Within LDA, MgZnSSe [P3m1] (-1.5% biaxial strain in the (0001) plane, other dimensions held) is found to have a strain-induced change in total energy of 4.728 meV atom⁻¹ and a mean in-plane normal stress in the tension-positive convention of -2.318 GPa.
beta-Sn [I41/amd] (+2.4% biaxial strain in the (001) plane, other dimensions held) was studied in r²SCAN (remark: doubtful), where its strain-induced change in total energy equals 11.53 meV atom⁻¹.
6H-silicon carbide ((11-20) in-plane biaxial strain of +2.4%) was studied in GGA-PBEsol, where its strain-induced change in total energy equals 19.65 meV atom⁻¹ and its mean in-plane normal stress in the tension-positive convention equals 12.31 GPa.
GaAlP2 [#156] ((0001) in-plane biaxial strain of -1%) was studied in GFN1-xTB (tight binding), where its strain-induced change in total energy equals 2.175 meV atom⁻¹ and its mean in-plane normal stress in the tension-positive convention equals -1.626 GPa.
Within GGA-PBE, zinc-blende SiGe (-2.4% (001) biaxial strain, out-of-plane dimension fixed) is found to have a strain-induced change in total energy of 14.95 meV atom⁻¹ and a mean in-plane normal stress in the tension-positive convention of -4.743 GPa.
Within PET-OMAD-S (machine-learned potential), hexagonal hafnium diboride (-2.4% [0001] uniaxial strain, lateral dimensions fixed) is found to have a strain-induced change in total energy of 6.664 meV atom⁻¹ and a σ (uniaxial, tension positive) of -9.272 GPa.
Within PET-OMat-S (machine-learned potential), Al2AsSb [#115] (+2.4% [001] uniaxial strain, lateral dimensions fixed) is found to have a strain-induced change in total energy of 4.073 meV atom⁻¹ and a σ (uniaxial, tension positive) of 2.029 GPa.
Within PET-OMat-S (machine-learned potential), Al2PSb [P3m1] (-4.5% biaxial strain in the (0001) plane) is found to have a strain-induced change in total energy of 42.48 meV atom⁻¹ and a mean in-plane normal stress in the tension-positive convention of -6.132 GPa.
Within GGA-PBEsol, AlB2N3 [#119] ((100) in-plane biaxial strain of -1%) is found to have a strain-induced change in total energy of 3.675 meV atom⁻¹ and a mean in-plane normal stress in the tension-positive convention of -8.061 GPa.
Within CHGNet 0.3.0 (machine-learned potential), B1 barium sulfide (-2.4% (110) biaxial strain, out-of-plane dimension fixed) is found to have a strain-induced change in total energy of 11.01 meV atom⁻¹ and a mean in-plane normal stress in the tension-positive convention of -2.272 GPa.
carbon [#227] ((001) in-plane biaxial strain of +1.6%) was studied in RPBE, where its strain-induced change in total energy equals 9.392 meV atom⁻¹ and its mean in-plane normal stress in the tension-positive convention equals 16.91 GPa.
Within PET-OMat-S (machine-learned potential), L12 ScAl3 [Pm-3m] (+0.8% biaxial strain in the (111) plane) is found to have a strain-induced change in total energy of 1.116 meV atom⁻¹ and a mean in-plane normal stress in the tension-positive convention of 1.297 GPa.
NiSi2 [Fm-3m] (+3% shear strain between [001] and [110]) was studied in PET-OMAD-S (machine-learned potential), where its strain-induced change in total energy equals 1.860 meV atom⁻¹ and its shear stress component equals 1.558 GPa.
CdZnSe2 [#115] (uniaxial [001] strain of -2%) was studied in PET-OMAD-S (machine-learned potential), where its strain-induced change in total energy equals 1.103 meV atom⁻¹ and its σ (uniaxial, tension positive) equals -0.686 GPa.
Within SCAN, antifluorite sodium telluride (+1.6% [110] uniaxial strain, lateral dimensions fixed) is found to have a strain-induced change in total energy of 1.420 meV atom⁻¹ and a σ (uniaxial, tension positive) of 0.787 GPa.
GaBP2 [P3m1] (+1% biaxial strain in the (0001) plane) was studied in MACE-MPA-0+D3(BJ) (machine-learned potential), where its strain-induced change in total energy equals 1.480 meV atom⁻¹ and its mean in-plane normal stress in the tension-positive convention equals 1.560 GPa.
ZnAl2O4 spinel [Fd-3m] (+2.4% uniaxial strain along [001], other dimensions held) was studied in LDA, where its strain-induced change in total energy equals 4.966 meV atom⁻¹ and its σ (uniaxial, tension positive) equals 7.084 GPa.
wurtzite GaN [P63mc] (-3% biaxial strain in the (0001) plane) was studied in SevenNet-0 (machine-learned potential), where its strain-induced change in total energy equals 27.14 meV atom⁻¹ and its mean in-plane normal stress in the tension-positive convention equals -12.91 GPa.
Within GFN1-xTB (tight binding), zinc-blende beryllium selenide (uniaxial [111] strain of -1.5%) is found to have a strain-induced change in total energy of 2.402 meV atom⁻¹ and a σ (uniaxial, tension positive) of -3.047 GPa.
wurtzite beryllium oxide [#186] (-1.5% (0001) biaxial strain, out-of-plane dimension fixed) was studied in GGA-PBEsol, where its strain-induced change in total energy equals 6.198 meV atom⁻¹ and its mean in-plane normal stress in the tension-positive convention equals -9.054 GPa.
antifluorite Li2Se [Fm-3m] (+1% biaxial strain in the (111) plane) was studied in PBE+D3(BJ), where its strain-induced change in total energy equals 0.921 meV atom⁻¹ and its mean in-plane normal stress in the tension-positive convention equals 0.872 GPa.
fcc iridium (uniaxial [001] strain of +2.4%) was studied in GFN1-xTB (tight binding), where its strain-induced change in total energy equals 8.017 meV atom⁻¹ and its σ (uniaxial, tension positive) equals 6.216 GPa.
Within PET-OMAD-S (machine-learned potential), stishovite (silica) [#136] (uniaxial [100] strain of -1%) is found to have a strain-induced change in total energy of 0.713 meV atom⁻¹ and a σ (uniaxial, tension positive) of -3.112 GPa.
zinc oxide [#216] ((001) in-plane biaxial strain of -2%) was studied in PET-OMAD-S+D3(BJ) (machine-learned potential), where its strain-induced change in total energy equals 2.752 meV atom⁻¹ and its mean in-plane normal stress in the tension-positive convention equals -1.948 GPa.